DFT results

Q: What does r2SCAN+rVV10 give for the band of the Si-O stretch of OH bonded to Hf and Si (one mode per cell) at the reacting site after the step O-H* + Hf(OEt)4 → O-Hf(OEt)3* + EtOH on hydroxylated (101) face of α-cristobalite SiO$_2$ with 4.9 OH nm⁻² present as single silanols (1.6 nm² cell) (remark: such values missed their lab check in r2SCAN+rVV10; the product may have lower forms)?
A: The harm. freq. is 886 1/cm and the ω$_{harm}$ (D in place of H) is 882 1/cm.